1. amorphous SiO2 with 4.1 OH per nm², reaction O-H* + MoCl5 → O-MoCl4* + HCl at a full inhibitor layer of 2,2,6,6-tetramethyl-3,5-heptanedione (enol) (bound by Hthd + OH* → C11H19O2* + H2O; 1.4 per nm²), less one molecule per cell,, 1.45 nm² cell: optB88-vdW//r2SCAN+rVV10 (remark: not checked against measurements; from a constrained structure, not a true saddle; one patch of a glass that a learned potential made; the products lie above the transition state; the slab has a lower form) transition-state energy referenced to the reactants at infinite separation -0.88 eV, TS energy on the inhibited surface relative to that on the uninhibited surface, each at its best site -0.26 eV
2. Ni3Al (#221), O at a vacancy trap on the Al sublattice, O next to 4 Ni and 1 Al, including the vacancy's formation, O taken from O2 gas, removed Al referred to the pure element: DFT (r2SCAN) (remark: not checked against measurements; run without spin, though r2SCAN would give the crystal moments) solution energy without ZPE correction 2.32 eV, heat of solution with zero-point correction 2.36 eV
3. SiCl2 adsorbate on TaSi2(10-12), Si-terminated: optB88-vdW//rev-vdW-DF2 (remark: the same calculation in rev-vdW-DF2 missed its lab check on binding energies) adsorption free energy in the harmonic approximation at 200 °C and 10 Pa -0.69 eV, adsorption free energy in the harmonic approximation at 300 °C and 10 Pa -0.44 eV, adsorption free energy in the harmonic approximation at 400 °C and 10 Pa -0.19 eV
4. beta-Si3N4, Mg incorporated on the Si sublattice, charge 0, Cs symmetry, atom: the defect's Mg, with 4 N as neighbours: DFT (r2SCAN) (remark: a nearby empty level may soften the modes too much) largest principal self-force constant with all other atoms frozen 21.0 eV/Å², on-site force constant along the intermediate principal axis (all other atoms fixed) 16.6 eV/Å², minimum principal value of the onsite force-constant tensor Φ_ii (all other atoms clamped) 12.9 eV/Å²
5. Hf0.5Zr0.5O2, tetragonal, S.G. P42/nmc, cation sites 6.25% La and 6.25% Ta, clamped to the polar phase's (001) plane at 0% biaxial strain, in its own lowest orientation, one quasi-random Hf14Zr14La2Ta2O64 cell: DFT-PBEsol (remark: not checked against measurements; the tetragonal cell is distorted, and is tetragonal only on average) ε_∞ (mean) 5.35
6. Zr-alloyed RP Sr2TiO4 (2 Ti → Zr per 4 f.u.), lowest arrangement found, stress-free, space group P21/c: r2SCAN+rVV10 (remark: not checked against measurements) effective co-ordination number of zirconium 6, greatest distance of any Zr atom from its ideal site 0.00 Å, average bond length at the Ti sites 1.959 Å, minimum first-shell bond length R_min of Ti 1.939 Å, effective co-ordination number of titanium 6, greatest distance of any Ti atom from its ideal site 0.00 Å
7. rutile TiO2 with 1 Al for Ti and 1 F for O in 8 formula units, lowest arrangement found, (101) film clamped to the lattice of RuO2, space group P1, the ideal rutile cell's axes: DFT (LDA) (remark: not checked against measurements; for one orientation of the dopants) a-axis lattice constant 4.567 Å, cell length b 4.430 Å, c-axis length 2.925 Å, volume per formula unit 29.58 Å^3, max(abs(α − 90°), abs(β − 90°), abs(γ − 90°)) 0.7 deg
8. elementary step *O2 → 2 *O on Ru(0001) in the presence of 1.9 adsorbed EtCp per nm², 1.59 nm² cell: harmonic transition-state theory on RPBE//rev-vdW-DF2 (remark: no saddle, as the path falls straight to the products) log10 of the reverse rate constant in s⁻¹ at 300 °C, per site at unit coverages -12.4
9. S-decorated O vacancy near the interface of amorphous Al2O3 on amorphous InGaZnO4, 2.4 Å into the amorphous InGaZnO4 from interface 1: hybrid DFT (HSE06) (remark: one site in one model) M_tot (spin) for charge state +3 1 μ_B, closest-neighbor bond length of the S atom, to O, charge state +3 1.561 Å, partial charge of the sulfur atom from intrinsic atomic orbitals, charge state +3 0.57 e, largest atomic Hirshfeld spin population, on S, charge state +3 0.54 μ_B
10. Ti-doped polar orthorhombic HfO2 (Pca2₁) with Ti on 12.5% of cation sites, stress-free, one quasi-random Hf28Ti4O64 cell, single domain, axis 1 the long one and 3 along the polarization as counted from fluorite: hybrid DFT (HSE06) (remark: not checked against measurements; functionals disagree widely) stress-form piezoelectric constant (e33) -2.56 C m⁻²
11. cleavage of CH3NH* into CH3* and NH* on γ-TiAl(110) terminated by Al: harmonic transition-state theory on rev-vdW-DF2 (remark: this method missed its lab check on barriers) log10(k_f/s⁻¹) at 200 °C -3.5, log10(k_f/s⁻¹) at 300 °C -0.5, log10(k_f/s⁻¹) at 400 °C 1.7, log10 of the reverse rate constant in s⁻¹ at 300 °C, per site at unit coverages -6.7
12. formation of cyclo[C(CH2CH3)CH2CH2CH2CH2CH]* and H* from cyclo[C(CH2CH3)CH2CH2CH2CH2CH2]* on the Mo(110) facet: harmonic transition-state theory on r2SCAN+rVV10//rev-vdW-DF2 (remark: the same calculation in rev-vdW-DF2 missed its lab check on barriers) log10(k_f/s⁻¹) at 200 °C 12.0, log10(k_f/s⁻¹) at 300 °C 12.3, log10(k_f/s⁻¹) at 400 °C 12.5, log10 of the reverse rate constant in s⁻¹ at 300 °C, per site at unit coverages 3.9
13. Mg at the coincidence interface of Cu(111) with β-Si3N4(0001), one solute atom per 0.50 nm², matched at 9:1 surface cells, rotated by 0°, Si3N4 strained by -0.3% and -0.3%: DFT (r2SCAN) (remark: not checked against measurements; an idealized interface, with no sites tried inside the Si3N4) E_seg at the most favorable segregation site, relative to a substitutional site in bulk Cu (negative if bound) -0.78 eV
14. dissociative ionization of gaseous Fe(CO)2(NO) by electron impact to give Fe(CO)2 + NO⁺ + 2 e⁻: B2GP-PLYP-D3(BJ)//ωB97X-D3(BJ) (remark: not checked against measurements; the double hybrid and the other functionals disagree; spin-contaminated) thermochemical threshold at 0 K 10.36 eV
15. GaAs, interstitial Zn atom, charge +2, no free-carrier scattering, 1e20 defects/cm³: HSE06 (partly with r2SCAN force constants) + T-matrix and Boltzmann transport (remark: the same calculation in r2SCAN missed its lab check on dopants that give free carriers; the defect's scattering is probably a little low) lattice contribution to thermal conductivity at 300 K including boundary scattering with L_b = 20 nm 5.41 W/mK, lattice contribution to thermal conductivity at 300 K including boundary scattering with L_b = 100 nm 10.3 W/mK, lattice contribution to thermal conductivity at 300 K including boundary scattering with L_b = 1000 nm 17.7 W/mK
16. substitutional N at the O site in a-InGaZnO with In:Ga:Zn = 1:1:2, at an O site originally bonded to Zn at 1.92 Å, Zn at 1.95 Å, In at 2.11 Å, Fermi level at the conduction band minimum, against ½N2 and ½O2: HISS (remark: a learned potential made the glass; not checked against measurements, and a related check on crystals missed; one site in one model) E^f (q = -1) 3.79 eV